Calculated properties

| Crystal | Space group | Theory | Remark | Magnetic moment per atom [Bohr magnetons per atom] |
|---|---|---|---|---|
| Fe3NS2 | C2 | DFT-r2SCAN | - | 0.00 |
| monoclinic Sm2O3 | No. 12 | DFT-r2SCAN | 4f moments left out | 0.00 |
| tetragonal Zr3CoZn | No. 107 | DFT-r2SCAN | - | 0.32 |
| ReRu3Si4 | R3 | DFT-r2SCAN | - | 0.00 |
| Cu2MnHfS4 | Pc | r2SCAN+rVV10 | - | 0.00 |
| orthorhombic Re2Si | No. 70 | DFT-r2SCAN | - | 0.00 |
| monoclinic FeGa2AlN4 | No. 4 | DFT-r2SCAN | - | 0.00 |
| monoclinic Zn2Ni2O5 | No. 12 | r2SCAN+U | - | 0.22 |
| monoclinic Cs2SrSnI6 | No. 12 | DFT-r2SCAN | - | 0.00 |
| SrZnAl2S5 | P21/c | DFT-r2SCAN | - | 0.00 |
| monoclinic Ag2AlO(BO3) | No. 4 | DFT-r2SCAN | - | 0.00 |
| rhombohedral Nb4S5 | No. 160 | r2SCAN+rVV10 | - | 0.00 |
| Rb5S4F | I4/mcm | r2SCAN+rVV10 | - | 0.00 |
| HfTiSe3 | R-3 | r2SCAN+rVV10 | - | 0.00 |
| antiperovskite Sc3PbB | - | DFT-r2SCAN | - | 0.00 |
| monoclinic Sr2MnMoO6 | - | DFT-r2SCAN | - | 0.00 |
| orthorhombic Hf2CuSi3 | No. 63 | DFT-r2SCAN | - | 0.00 |
| orthorhombic MnMoO4 | No. 63 | DFT-r2SCAN | - | 0.00 |
| monoclinic CaSnSb2S6 | No. 15 | DFT-r2SCAN | - | 0.00 |
| hexagonal NbCrMnGaC2 | No. 187 | DFT-r2SCAN | - | 0.00 |
| orthorhombic Cu2Ru2O5 | No. 59 | DFT-r2SCAN | - | 0.00 |
| hexagonal TiTaNb3Te2Se6 | No. 194 | DFT-PBEsol | the magnetic order is undecided | 0.00 |
| monoclinic Rb7Mn2I11 | No. 5 | r2SCAN+U+rVV10 | the magnetic order is undecided | 0.00 |
| monoclinic ordered PdSe0.5S0.5 | No. 15 | r2SCAN+rVV10 | - | 0.00 |